bilayer of MoSSe (Se-Mo-S from the bottom) on MoSSe (S-Mo-Se from the bottom) midway between AbA BcB and AbA CaC stacking, site letters run upward, cations lowercase and anions uppercase, external field D/ε0 measured along the upward surface normal, nuclei fixed | r²SCAN+rVV10 (remark: not checked against measurements) | relative stacking energy at -2 V/nm (AbA BcB at the same field set to zero): 13.57 meV per unit cell | relative stacking energy at -1 V/nm (AbA BcB at the same field set to zero): 13.40 meV per unit cell | relative stacking energy at -0.4 V/nm (AbA BcB at the same field set to zero): 13.29 meV per unit cell | relative stacking energy at 0 V/nm (AbA BcB at the same field set to zero): 13.22 meV per unit cell | relative stacking energy at 0.4 V/nm (AbA BcB at the same field set to zero): 13.15 meV per unit cell | relative stacking energy at 1 V/nm (AbA BcB at the same field set to zero): 13.04 meV per unit cell
parallel bilayer of WS2 on MoS2 midway between AbA BcB and AbA CaC stacking, sites listed from the bottom up, capitals for anions, layers strained to match, external perpendicular electric field D/ε_0, positive pointing up, clamped ions | DFT-LDA (remark: not checked against measurements) | relative stacking energy at -2 V/nm (AbA BcB at the same field set to zero): 18.43 meV per unit cell | relative stacking energy at -1 V/nm (AbA BcB at the same field set to zero): 18.10 meV per unit cell | relative stacking energy at -0.4 V/nm (AbA BcB at the same field set to zero): 17.89 meV per unit cell | relative stacking energy at 0 V/nm (AbA BcB at the same field set to zero): 17.75 meV per unit cell | relative stacking energy at 0.4 V/nm (AbA BcB at the same field set to zero): 17.61 meV per unit cell | relative stacking energy at 1 V/nm (AbA BcB at the same field set to zero): 17.39 meV per unit cell